Formula & Space group & Case & Functional & Surface energy [J/m2] \\
\hline
Pd$_4$Si$_4$Sr(101) & I4/m & 8.0 Å film & PET-OMat-S (machine-learned potential) & 1.07 \\